Computed values

1. reaction CoCp(CO)2* → Co(cyclo[CCHCHCHCH])(CO)2* + H* on Si-terminated CoSi2(111) precovered with 8.1 Cl per nm², 1.49 nm² cell: RPBE//rev-vdW-DF2 (remark: the surface itself rearranges; the layer rearranges into a higher form than its reference, and a lower one may exist) TS energy vs. gas-phase reactant 4.01 eV
2. the aqueous conversion of [CeCl2(OH)(H2O)4]⁺ (pentagonal bipyramidal, singlet) to [CeCl2(OH)(H2O)5]⁺ (dodecahedral, singlet), balanced by liquid water: r2SCAN-D4/SMD//B3LYP-D4 with no outer waters (remark: not checked against measurements) standard-state Gibbs free energy change (25 °C) 5.3 kJ/mol
3. sublimation In2(C4H7O3)2(Me)4(s) → In2(C4H7O3)2(Me)4(g) (C4H7O3 has SMILES COC(=O)C(C)[O-]), molecular crystal, space group P1, 1 formula unit per primitive cell: r2SCAN+rVV10//rev-vdW-DF2 (remark: the same calculation in rev-vdW-DF2 missed its lab check on differences between like compounds) E_sub (no ZPE or thermal corrections) 132.2 kJ/mol, molar enthalpy of sublimation at T = 298 K 127.6 kJ/mol
4. W2N (ditungsten nitride) (I4_1/amd), freestanding (101) thin film (t = 0.75 nm), 12 atomic layers, both faces W-terminated and cut 0.94 Å above the next N/W layer: r²SCAN (remark: magnetic here, unlike the bulk, perhaps spuriously) optimized spacing between layers 1 and 2, counted from the top surface 0.724 angstrom, signed vertical separation of layers 2 and 3 from the top after relaxation (negative: layers swapped) -0.028 angstrom, optimized spacing between layers 3 and 4, counted from the top surface 1.001 angstrom
5. fully OH-covered Si-face 4H-SiC(0001) surface (one OH on each surface Si), gain peak (mostly the O-H stretch of hydrogen-bonded OH bonded to Si; the 3rd highest in wavenumber of 3 such) in the infrared difference spectrum (after less before, reacting groups only, field normal to the surface, 20 cm-1 line width) of the step O-H* + HfCl4 → O-HfCl3* + HCl, 1.0 nm² cell: r2SCAN+rVV10 (remark: an idealized termination; the product may have lower forms) wave number (harmonic) 3423 1/cm
6. substitutionally In-doped w-CdSe (P6_3mc), In on 6.25% of the Cd sites, 1.1×10²¹ cm⁻³, periodic array of neutral dopants, at the undoped r2SCAN+rVV10 lattice, no spin-orbit coupling: LAK on r2SCAN geometries (remark: the same calculation in HSE06 missed its lab check) conductivity effective mass along c (pristine host, rigid-band model, same electron density) 0.451 m_e, basal-plane (⊥ c) electron conductivity mass of the pristine host under equivalent rigid-band n-type doping 0.482 m_e
7. the gas-phase reaction RuCp2 + Si(NH2)(OSiH3)3 → Ru(NH2)Cp + Si(OSiH3)3(cyclo[CHCHCHCHCH]), second reactant: a molecular model of an amino group on oxide; surface modeled: silicon oxynitride: r2SCAN-D4//ωB97X-D3(BJ) (remark: not checked against measurements) ΔH_r(T = 298 K) 326.2 kJ/mol
8. amorphous In-Ga mixed oxide with a molar In-to-Ga ratio of 3:1, O atom (bonded to 3 In; 2.54 Å from the defect) at an O vacancy holding two H (charge +2; as one H on metal and a hydroxyl; the missing O was bonded to 3 In and 1 Ga; nearest metals Ga at 2.0 Å, In at 2.1 Å, In at 2.2 Å, In at 2.4 Å and In at 3.6 Å): HSE06 on r2SCAN geometries (remark: such values missed their lab check; a learned potential made the glass) ¹⁷O quadrupolar coupling constant C_Q 5.27 MHz
9. wurtzite gallium mononitride (P6_3mc), Ca incorporated on the Ga sublattice (Ca_Ga), charge +1, spin 1, about Cs symmetry, nucleus: Ga with 4 N at 1.93 to 1.95 Å, 4.68 Å from the atom with the most spin, mean of 2 alike: HSE spin density integrated over the atom's Voronoi cell 0.003 electrons, p-orbital spin population in the atom's PAW sphere 0.004 electrons, d-orbital spin population in the atom's PAW sphere 0.002 electrons
10. rutile TiO2 supercell (16 formula units) with 3 Sb and 1 Li substituting for Ti atoms, lowest arrangement found, stress-free, space group C2, the ideal rutile cell's axes a ≤ b, single domain at 0 K and fixed strain: r2SCAN+rVV10 with PBEsol's Born charges and ε∞ (remark: this method missed its lab check; the rutile cell can't hold a distortion that may lower it; functionals disagree over twofold along one direction; undoped rutile TiO2 comes out much too soft) mean zero-frequency dielectric permittivity ε(0) 108, static dielectric constant ε_0 in the a direction 107, static dielectric tensor component ε_bb 128, static permittivity ε_c 88.0
11. α-tin(II) oxide (P4/nmm), K-F pair (K_Sn–F_O), charge 0: r²SCAN Sn Bader charge averaged over 2 atoms located 3.9 Å from the center of the defect 1.32 e, Sn Bader charge averaged over 2 atoms located 4.7 Å from the center of the defect 1.30 e, Bader charge of one Sn atom 4.8 Å from the defect center 1.31 e, O Bader charge averaged over 2 atoms located 5.2 Å from the center of the defect -1.31 e
12. Al(CH2CHCH2)(C2H5)(a) → Al(C2H5)(a) + CH2CHCH2(a) at the Al-terminated NiAl(100) surface: RPBE//rev-vdW-DF2 E_a from the adsorbed reactant 0.10 eV